Computed values

crystal  space group  system  functional  result
KNbO3  P4mm  -  EV93  calculated bandgap energy 1.80 eV
InHg2LiS4  #82  -  MACE-MPA-0 (machine-learned potential)  second-order elastic constant C44 26.62 GPa; max. Γ phonon freq. (computed cell) 354.6 cm⁻¹; Voigt-Reuss-Hill Poisson ratio ν_VRH 0.319; longitudinal sound speed in the polycrystalline material 3.410 km s⁻¹; polycrystalline shear wave velocity 1.758 km s⁻¹; Debye temperature (elastic) 200.2 K
Mo2VTiSe4Te4  #156  (1,1) superlattice  rSCAN  electronic density of states near the Fermi level (within about 0.4 eV) 0.340 states/eV per atom; electron spin polarization in an energy window around EF 15.65 %; highest spin magnetic moment among all atomic sites 1.304 μ_B
Pd3Ni3V2  #47  (1,1) superlattice  DFT (PBEsol)  electronic density of states near the Fermi level (within about 0.4 eV) 0.916 states/eV per atom; electron spin polarization in an energy window around EF 5.58 %; highest spin magnetic moment among all atomic sites 0.301 μ_B
rhombohedral AlBiO3  #161  -  HSE06 hybrid DFT  cell volume per atom 11.1 Å³/atom
WC-type ruthenium monoboride  -  -  HSE06 hybrid DFT  calculated bandgap energy 0.00 eV
AlCoRuNb  #216  -  SOGGA  formation energy from the elements -0.46 eV atom⁻¹
InNaSe2  #166  -  r2SCAN meta-GGA  calculated bandgap energy 1.49 eV
ordered Zr0.5Ti0.5Mn2  #216  -  WC  electronic density of states near the Fermi level (within about 0.4 eV) 1.251 states/eV per atom; electron spin polarization in an energy window around EF 20.30 %; highest spin magnetic moment among all atomic sites 0.672 μ_B
Cd6Zr  #225  -  PET-MAD-S 1.6 (machine-learned potential)  B0 51 GPa
La2FeRuGe2  P-4m2  1 + 1 superlattice  PBEsol+DMFT  maximum dynamically screened moment of a d shell in the paramagnetic state 0.555 μ_B; instantaneous d-shell moment (maximum over sites) 1.860 μ_B; quasiparticle mass enhancement 1/Z 1.294
ZnAlAu  #123  (2,2) superlattice  DFT (PBEsol)  cell volume per atom 18.0 Å³/atom
tantalum diselenide  -  2D slab, bilayer, 0° twist, Se over deeper-lying Se  r2SCAN+D3(BJ)  electron work function 4.79 eV
chromium phosphide  #194  -  HSEsol  calculated bandgap energy 0.00 eV
dizirconium silicide  #140  -  WC  electronic density of states near the Fermi level (within about 0.4 eV) 0.614 states/eV per atom
ordered Sr3Sn0.5Si0.5O  #123  (1,1) superlattice  N12  formation energy from the elements -1.28 eV atom⁻¹